Simulation summary

At the transition-state theory on optB88-vdW//r2SCAN+rVV10 (no better than guessing on published processes) level, the initial uptake of tricarbonyl(cycloheptatriene)molybdenum after the inhibitor ethanol (100 Pa; a full layer wherever it stays) on clean Mo(110) vs. amorphous SiO2 with 4.1 OH/nm² (precursor supplied at 10 Pa) (remark: r2SCAN+rVV10 missed its lab check on sticking probabilities; first steps on ideal surfaces, not a film's selectivity; one patch of a glass that a learned potential made; the limits are for a further step that takes 1 s or no time; the slab has a lower form; this approach missed its lab check on selectivity; uptake on Mo(110) is rough; uptake on SiO2 may be too low) shows a lower limit of log10 of the uptake rate on Mo(110) over that on SiO2 (150 °C) of -22.9, a lower limit of log10 of the uptake rate on Mo(110) over that on SiO2 (250 °C) of -17.3, a lower limit of log10 of the uptake rate on Mo(110) over that on SiO2 (350 °C) of -14.9, a upper limit of log10 of the uptake rate on Mo(110) over that on SiO2 (150 °C) of -19.2, a upper limit of log10 of the uptake rate on Mo(110) over that on SiO2 (250 °C) of -13.6 and a upper limit of log10 of the uptake rate on Mo(110) over that on SiO2 (350 °C) of -9.8.